DFT results

Formula; Space group; Theory; Computed least direct gap [eV]
Ba₄Ir₆O₁₉; I23, no. 197; HSE06; 0.70